Mo(EtCp)2 adsorbed on Mo(110) by r2SCAN+rVV10//rev-vdW-DF2 (remark: the same calculation in rev-vdW-DF2 missed its lab check) => formation energy relative to Mo(s), CH4(g) and H2(g) 11.55 eV
HCOOH/CoSi2(111) adsorption system, bare substrate with Si-Co-Si trilayer termination, intact molecule, surface coverage 0.91 nm^-2 by r2SCAN+rVV10 (remark: at best metastable, as a reacted form is lower in r2SCAN+rVV10) => length of the shortest adsorbate-to-surface O-Si bond 1.84 Å, largest change in O-H bond length on adsorption 0.068 Å, largest change in C-O bond length on adsorption -0.067 Å, largest change in C-H bond length on adsorption -0.007 Å
layered Ruddlesden-Popper perovskite Sr4Ti3O10, (001) film at +2% biaxial strain, space group Aea2 by r2SCAN+rVV10 (remark: not checked against measurements) => strain-induced energy change ΔE from the zero-stress state 148.3 meV per formula unit, average biaxial stress (+ tensile, − compressive) 4.8 GPa
reaction Ru(PhEt)* → Ru(cyclo[C(CH2CH2)CHCHCHCHCH])* + H* on Ru(10-15), PhEt: ethylbenzene by harmonic transition-state theory on optB88-vdW//rev-vdW-DF2 (remark: the same calculation in rev-vdW-DF2 missed its lab check on barriers) => log10 k_fwd (s⁻¹) at 200 °C 9.0, log10 k_fwd (s⁻¹) at 300 °C 9.6, log10 k_fwd (s⁻¹) at 400 °C 10.1, 300 °C reverse rate constant per site at unit coverages, log10(k/s⁻¹) 5.9